First-principles data

We ran DFT (PBEsol) on copper indium diselenide (CuInSe2) (space group #166) (+1.5% biaxial strain parallel to (0001)) and found that its near-Fermi-level density of states (DOS, window half-width ≈ 0.2 eV) is 0.513 states/eV per atom, its average electron speed at the Fermi level is 4.768 10⁵ m/s, its energy difference ΔE with respect to the unstrained lattice is 3.431 meV/atom and its mean biaxial stress (tension positive) is 1.755 GPa.
We ran DFT (PBEsol) on ScYO3 (space group R-3) and found that its ΔEf is -3.59 eV/atom.